Simulation summary

CoCuNi2 (space group P2/m, no. 10) by DFT (r2SCAN) → net magnetic moment μ 0.8 μB per atom
full-Heusler MnRh2Ti by hybrid DFT (HSE06) → net magnetic moment μ 1.3 μB per atom
Hf2TiMnAl3 (space group P6mm, no. 183), +2% axial strain along [11-20] at fixed cross-section by r2SCAN+rVV10 (remark: doubtful) → net magnetic moment μ 0.3 μB per atom
MnAu5 (space group Cmmm, no. 65) by DFT (r2SCAN) → net magnetic moment μ 0.8 μB per atom